Simulation summary

At the r2SCAN+U+rVV10 level, MgThI5Br in P1 shows an enthalpy of formation of -1.35 eV per atom.
According to r2SCAN+rVV10 with independent particles and HSE06's gap, at long wavelengths, Zr2FeNiSb2 in I-42d (gap: HSE06, wavelength: 589, thickness: 500) has an index of refraction n(λ → ∞) at the independent-particle level of 4.15 and a static birefringence Δn (IPA) of 0.038.
According to r2SCAN+rVV10, SbAs3Se6 in Pm has an enthalpy of formation of -0.14 eV per atom.
According to r²SCAN, LiCdInF6 in P-31c has a calculated bandgap energy of 4.80 eV.
According to r²SCAN, LiZr2Cu4 in R-3m has an enthalpy of formation of -0.08 eV per atom.
According to r²SCAN, Y2Co2ZnSi3 in Amm2 has a total magnetic moment per atom of 0.00 μB per atom.
According to r²SCAN, β-Ag2Te in P21/c has a calculated bandgap energy of 0.00 eV. When Ag2Te (P21/c) is measured, the band gap is 0.1 eV (α, monoclinic).
At the r2SCAN+rVV10 level, KCuPdSe5 in P21/m shows a density ρ of 5.20 g/cm^3, an energy relative to competing phases of -14 meV/atom and an energy of cohesion of 3.37 eV per atom.
According to r2SCAN+U, iron(II) fluoride in Fddd has a density ρ of 3.82 g/cm^3 and an energy relative to competing phases of 74 meV/atom. In experiments on FeF2 (rutile, P42/mnm), the density is 4.28 g/cm³.
At the r²SCAN level, CsNa2Zn3As3 in P63/mcm shows a total magnetic moment per atom of 0.00 μB per atom.
According to r2SCAN+rVV10, ordered Hg0.5Zn0.5Po in P3221 (NSP calculation) has a volume of 30.6 Å^3/atom.
At the PBEsol, harmonic level, PbHgF4 in Fddd shows a lowest non-acoustic phonon frequency at Γ using the PBEsol functional (negative values denote imaginary modes) of 32 cm⁻¹, a GGA-PBEsol frequency of the top Gamma-point phonon excluding the LO shift of 348 cm⁻¹, a min ωph(q) over cell-doubling q (PBEsol, < 0 if imaginary) of -26 cm⁻¹, a largest imaginary phonon frequency from PBEsol (shown as negative, 0 if none) of -26 cm⁻¹ and a PBEsol highest phonon frequency ω_max of 356 cm⁻¹.
According to PBE force theorem, CsCoFeO4 in P63 (transition: Curie) has a θCW (magnetic force theorem) of -2063 K and a magnon bandwidth from the magnetic force theorem of 466 meV.
According to HSE, IrSeI in C2/m has a calculated smallest direct band-gap energy Eg,dir of 1.71 eV.
According to the RPA on the volume (on PBEsol's orbitals), Cu2SiS3 in Cmc21 has a RPA atomic volume of 17.65 Å^3/atom.
According to GGA-PBE, Mn6Pt2N in P4/mmm has a density ρ of 10.57 g/cm^3, an energy relative to competing phases of 25 meV/atom, an energy of cohesion of 4.72 eV per atom and a density of states at the Fermi energy of 0.61 per eV per atom.